Calculated properties

Formula & Method & Remark & Electron barrier from the lower sheet into the upper [eV] \\
\hline
GeI2/MoO3 van der Waals heterostructure & r²SCAN+rVV10 with HSE06 band edges & unreliable, as it has next to no gap & 1.96 \\
ZrS2/WSe2 van der Waals heterostructure & r²SCAN+rVV10 with HSE06 band edges & - & -1.42 \\
PdS2/MoSTe van der Waals heterostructure & r²SCAN+rVV10 with HSE06 band edges & - & -0.677 \\
HfSe2/MoxW1−xTe2 (x = 0.5) van der Waals heterostructure & r²SCAN+rVV10 with HSE06 band edges & - & -1.03 \\
PtTeS/ZrS2 van der Waals heterostructure & r²SCAN+rVV10 with HSE06 band edges & - & -0.257 \\
PtSeS on Mo0.5W0.5Se2 & r²SCAN+rVV10 with HSE06 band edges & - & -0.830 \\
PtSSe/MoTeSe van der Waals heterostructure & r²SCAN+rVV10 with HSE06 band edges & - & 0.254 \\
SiH/PbI2 van der Waals heterostructure & r²SCAN+rVV10 with HSE06 band edges & - & 1.60 \\
GaS/SnS2 van der Waals heterostructure & r²SCAN+rVV10 with HSE06 band edges & - & 1.41 \\
ZrS2/ZrSeS van der Waals heterostructure & r²SCAN+rVV10 with HSE06 band edges & - & -0.138 \\
In2Se3-oct on PdS2 & r²SCAN+rVV10 with HSE06 band edges & - & -1.33 \\
HfSe2/HfS2 van der Waals heterostructure & r²SCAN+rVV10 with HSE06 band edges & - & 0.122 \\
MoTe2/WTe2 van der Waals heterostructure & r²SCAN+rVV10 with HSE06 band edges & - & -0.0909 \\
WSSe/WSeS van der Waals heterostructure & r²SCAN+rVV10 with HSE06 band edges & - & 0.659 \\
MoTeS/ZrSe2 van der Waals heterostructure & r²SCAN+rVV10 with HSE06 band edges & - & 0.173 \\
WSeS on PtTeS & r²SCAN+rVV10 with HSE06 band edges & - & 1.19 \\
CdI2 on MoO3 & r²SCAN+rVV10 with HSE06 band edges & unreliable, as it has next to no gap & 2.64 \\
ZrNCl/GeS van der Waals heterostructure & r²SCAN+rVV10 with HSE06 band edges & - & -1.43 \\
PtTeS on HfSe2 & r²SCAN+rVV10 with HSE06 band edges & - & -0.443 \\
MoSe2 on MoSi2N4 & r²SCAN+rVV10 with HSE06 band edges & - & -0.206 \\
SnSe2/HfSeS van der Waals heterostructure & r²SCAN+rVV10 with HSE06 band edges & - & -0.328 \\
PtTe2/MoSe2 van der Waals heterostructure & r²SCAN+rVV10 with HSE06 band edges & - & -0.159 \\